Crystal, Space group, Functional, Remark, Result
TiSiC2, "R3m, No. 160", PET-MAD-S 1.6+D3(BJ) (machine-learned potential), -, bulk modulus 188 GPa
RbAg3Cl4, "Pm-3m, No. 221", DFT-LDA, doubtful: the cell and its end members may not have kept one structure, energy of mixing from RbCl and AgCl in the Fm-3m structure 149.1 meV/atom